CuGa2LaMg (I-4m2), Mg-site Au (Au_{Mg}), 1 in every 5 substituted by GGA-PBEsol -> substitution energy -0.77 eV
AlB2-type zirconium diboride, Zr-site Nb (Nb_{Zr}), 1 in every 8 substituted by r²SCAN -> substitution energy 0.92 eV
rhombohedral aluminum carbide (R-3m), Al-site Ir (Ir_{Al}) (4-fold site), 1 in every 36 substituted by GGA-PBEsol -> substitution energy 3.82 eV
Br6GaRb (P1), Br-site Te (Te_{Br}) (site 3 of 6), 1 in every 18 substituted by DFT-LDA (remark: doubtful: it includes the strain energy of another functional's geometry) -> substitution energy 2.75 eV
lead tetraborate (Pmn21), O-site S (S_{O}) (site 1 of 4), 1 in every 28 substituted by r²SCAN (remark: doubtful: the cell isn't fully relaxed) -> substitution energy 4.70 eV
MoO6TaV2 (P1), O-site N (N_{O}) (site 2 of 2), 1 in every 18 substituted by GGA-PBEsol (remark: doubtful) -> substitution energy 2.16 eV
B2Fe2NbTa (Amm2), Fe-site Cu (Cu_{Fe}) (next to 1 B, 4 Fe, 1 Nb and 4 Ta), 1 in every 10 substituted by PET-OMat-S (machine-learned potential) -> substitution energy 0.53 eV
Ba3La4O9 (R3), O-site Br (Br_{O}) (site 3 of 3), 1 in every 18 substituted by HSE -> substitution energy 3.03 eV
CuAlTe2 (I-42d), Nb substituting for Cu, 1 in 8 by r²SCAN (remark: doubtful) -> substitution energy 2.79 eV
MoNb2P5Ta2 (P-6m2), Ta-site Pb (Pb_{Ta}), 1 in every 6 substituted by r2SCAN+SOC -> substitution energy 5.74 eV
Al2FeMn (I-4m2), Al-site Ge (Ge_{Al}) (site 2 of 2), 1 in every 18 substituted by TM (remark: doubtful: it includes the strain energy of another functional's geometry) -> substitution energy -0.05 eV
tetragonal thallium monosulfide (I4/mcm), Tl-site Zn (Zn_{Tl}) (4-fold site), 1 in every 16 substituted by PET-OMat-S (machine-learned potential) -> substitution energy -0.56 eV
LaPd2Ga (R-3m), In substituting for Ga, 1 in 8 by r2SCAN+SOC (remark: doubtful: it includes the strain energy of another functional's geometry) -> substitution energy 0.25 eV
AuIn3Pd12 (P4/mmm), In-site Ge (Ge_{In}) (site 2 of 2), 1 in every 6 substituted by BEEF-vdW -> substitution energy 0.43 eV
Ta3AlC2 (P63/mmc), Cd substituting for Ta (3-fold site), 1 in 24 by r²SCAN -> substitution energy 3.65 eV
Al2Ga3In3P8 (P222), Al-site Zn (Zn_{Al}), 1 in every 4 substituted by DFT-LDA (remark: doubtful: it includes the strain energy of another functional's geometry) -> substitution energy 1.36 eV
BaSnZnSb2 (Cc), Se substituting for Sb (8-fold site), 1 in 12 by MACE-MPA-0 (machine-learned potential) -> substitution energy -0.88 eV
Ir2Si (Pnma), Cu substituting for Si, 1 in 8 by r2SCAN+SOC (remark: doubtful: it includes the strain energy of another functional's geometry) -> substitution energy 2.08 eV
HfZrCTe (P-3m1), Ta substituting for Hf, 1 in 8 by HSE -> substitution energy 1.26 eV
Cu6InO8 (I4/mmm), O-site P (P_{O}), 1 in every 16 substituted by GGA-PBEsol -> substitution energy 2.95 eV
L12 TaIr3 (Pm-3m), Cd substituting for Ta, 1 in 8 by r²SCAN (remark: doubtful) -> substitution energy 3.53 eV
As2In4PSb (I-42m), In-site Sn (Sn_{In}), 1 in every 16 substituted by MS-B86bl (remark: doubtful: it includes the strain energy of another functional's geometry) -> substitution energy 0.76 eV
Hf2TiGeO8 (Pmmm), In substituting for Ti, 1 in 4 by AM05 (remark: doubtful: it includes the strain energy of another functional's geometry) -> substitution energy 6.63 eV
Pt3B (P6322), O substituting for B, 1 in 6 by MACE-MPA-0 (machine-learned potential) -> substitution energy 1.66 eV